CdCr2Te2 (P-4m2)
functional: DFT (r2SCAN)
highest magnetic moment on any atom: 3.95 μB
J_s: 0.01 T
magnitude of the spin polarization at the Fermi level: 13 %

Au3Cs3Sn2 (R-3m)
functional: DFT (r2SCAN)
ρ_calc: 6.31 g/cm³
atomisation energy per atom: 2.72 eV per atom
density of states at the Fermi energy: 0.094 per eV per atom

B2Nb7 (Pmmn)
functional: DFT (r2SCAN)
net magnetic moment μ: 0.00 μ_B/atom

H6SiSr (C2/c)
functional: DFT (r2SCAN)
ρ_calc: 2.60 g/cm³
energy above the lowest-energy combination of other phases: -30 meV per atom
atomisation energy per atom: 2.84 eV per atom

DyHfYb (P312)
functional: DFT (r2SCAN)
remark: 4f moments left out; the magnetic order is undecided
highest magnetic moment on any atom: 0.24 μB
J_s: 0.05 T
magnitude of the spin polarization at the Fermi level: 6 %
energy of the lowest non-ferromagnetic order relative to the ferromagnetic state: 0.0 meV per magnetic atom

Fe8PdRh3 (P4/nmm)
functional: DFT (r2SCAN)
G: 84 GPa
elastic modulus: 219 GPa

SSb2Se3Sn (Pm)
functional: r2SCAN+rVV10
theoretical smallest direct band-gap energy E_g,dir: 0.78 eV

Mo2O6Sr (Pbcn)
functional: DFT (r2SCAN)
remark: the magnetic order is undecided
net magnetic moment μ: 0.22 μ_B/atom